Simulation summary

r2SCAN+SOC gives V3MoSi2 (Fmm2) a cell volume per atom of 13.5 Å³ per atom.
HSE06 predicts that Mg₃STe₂ (P3̄m1) (+1% (101̄0) biaxial strain) has a cell volume per atom of 23.4 Å³ per atom.
PBEsol gives In2GaAsSb2 (P3m1) (-1.5% biaxial strain in the (0001) plane) a cell volume per atom of 29.8 Å³ per atom.
vdW-DF2 gives LaBaNO (Cm) a cell volume per atom of 21.4 Å³ per atom.